KLiZnO$_{2}$ (P3m1) by DFT (PBEsol) → volume 12.4 Å³ per atom
BaMgAsH (P3m1) by optB88-vdW (remark: doubtful) → mean electron effective mass 0.32 electron masses